crystal	space group	system	functional	remark	highest optical phonon frequency at Γ [cm⁻¹]
D022 NbPd3	I4/mmm	+3.6% shear strain between [110] and [001]	PBEsol	without LO-TO splitting	212
monoclinic Br2Ca2O2Zn	C2/m	-	PBEsol	without LO-TO splitting	668
tetragonal Hg2Mg2Sr	I4/mmm	-	PBEsol	without LO-TO splitting	240
Tl2ZrBr5I	I4mm	on the lattice of Cs2ZrBr5I	PET-MAD-S 1.6 (machine-learned potential)	without LO-TO splitting	213
rhombohedral AgBr2Li4N	R-3m	keeping the NaLi4NBr2 lattice	MACE-MPA-0 (machine-learned potential)	without LO-TO splitting	613
monoclinic Na2NiO4Zn	P2/m	-1.2% [100] uniaxial strain	HSE06	without LO-TO splitting	596
orthorhombic Ag2BaO4Sn	I222	-	HSE06	without LO-TO splitting	635
orthorhombic IrTi	Cmcm	-	MACE-MPA-0 (machine-learned potential)	without LO-TO splitting	287